Calculated properties

* In1 O4 P1 in Cmmm, No. 65, +5.4% shear strain between [010] and [100]: SevenNet-l3i5 (machine-learned potential) energy relative to the unstrained cell 4.234 meV/atom, shear stress 2.488 GPa
* As1 Ba1 I1 Sr1 in R3m, No. 160, +1.6% biaxial strain in the (11-20) plane: LDA energy relative to the unstrained cell 3.231 meV/atom, mean in-plane stress, positive in tension 0.894 GPa
* HgO in P3221, +2.4% uniaxial strain along [0001], other dimensions held: r²SCAN+D4 energy relative to the unstrained cell 2.106 meV/atom, uniaxial stress, positive in tension 1.699 GPa
* 3R-WS2, +1.2% uniaxial strain along [11-20]: LDA energy relative to the unstrained cell 1.836 meV/atom, uniaxial stress, positive in tension 2.857 GPa
* O3 S1 in P21/c, No. 14, +0.75% biaxial strain in the (001) plane: rVV10 energy relative to the unstrained cell 0.226 meV/atom, mean in-plane stress, positive in tension 0.360 GPa
* antiperovskite Sr3SnO in Pm-3m, No. 221, +2.4% biaxial strain in the (001) plane, other dimensions held: r²SCAN+SOC energy relative to the unstrained cell 10.96 meV/atom, mean in-plane stress, positive in tension 2.535 GPa
* GeSiC2 in R3m, +3.6% shear strain between [1-100] and [0001]: r²SCAN energy relative to the unstrained cell 5.570 meV/atom, shear stress 4.239 GPa
* As2 Cd1 Mg1 P2 Sn2 in P1, No. 1, +3% uniaxial strain along [100]: GGA-PBEsol energy relative to the unstrained cell 3.380 meV/atom, uniaxial stress, positive in tension 1.429 GPa